[r²SCAN+U] SrNi₂O₄ in P2₁/m: C44 = 24.5 GPa, C55 = 77.2 GPa, C66 = 40.6 GPa, C15 = 4.2 GPa, C25 = -7.3 GPa, C35 = -0.7 GPa
[r²SCAN+rVV10] C₉H₁₆O in P3₁: C15 = 1.8 GPa
[DFT (r2SCAN)] LaPt₂Zn₂ in I4/mmm: C11 = 142 GPa, C12 = 89.6 GPa, C13 = 110 GPa, C33 = 160 GPa, C44 = 25.5 GPa, C66 = 14.8 GPa
[DFT (r2SCAN)] LaGeF in Cmcm: C11 = 140 GPa, C12 = 66.0 GPa, C13 = 52.7 GPa, C22 = 119 GPa, C23 = 65.1 GPa, C33 = 171 GPa